Simulation summary

lakargiite (ZrCaO3), (001) facet / r2SCAN / E_vac − E_VBM: 6.1 eV
perovskite GaDyO3(121) surface / r²SCAN+U (remark: 4f levels left out) / E_vac − E_VBM: 6.6 eV
Al4CO4(010) surface (Cmc21) / r²SCAN+rVV10 / E_vac − E_VBM: 5.5 eV
wurtzite AlN(10-10) surface (P63mc) / r2SCAN / E_vac − E_VBM: 5.8 eV; vs expt.: AlN (P63mc): ionisation energy = 9.5 eV (air-exposed epitaxial film, unchanged after sputter and anneal, synchrotron ARUPS)
Al4Ga2O9(100) surface (C2/m) / r2SCAN / E_vac − E_VBM: 7.1 eV
DyRb3O3(11-1) surface (C2/m) / r²SCAN+rVV10 (remark: 4f levels left out) / E_vac − E_VBM: 3.1 eV
LiOH (P4/nmm), (001) surface / r²SCAN+rVV10 / E_vac − E_VBM: 5.2 eV
Cu3V2O8 (P-1), (001) surface / r2SCAN / E_vac − E_VBM: 6.8 eV
Ta2AgF12(001) surface (P-1) / r²SCAN+rVV10 / E_vac − E_VBM: 9.4 eV
AgGaSe2O8(0001) surface (R-3) / r²SCAN+rVV10 / E_vac − E_VBM: 6.9 eV
Mg3VO4 (P2/c), (121) surface / r²SCAN+U / E_vac − E_VBM: 2.5 eV
Al2CaAs2(10-14) surface (R-3m) / r²SCAN+rVV10 / E_vac − E_VBM: 3.5 eV
Li2MnH4 (Cmmm), (201) surface / r2SCAN / E_vac − E_VBM: 2.9 eV
ScSeS(011) surface (P-1) / r²SCAN+rVV10 / E_vac − E_VBM: 6.2 eV
CaLaNiFeO6 (Pc), (010) surface / r2SCAN / E_vac − E_VBM: 5.8 eV
K2Al2As2O7 (P-3m1), (0001) surface / r2SCAN / E_vac − E_VBM: 4.5 eV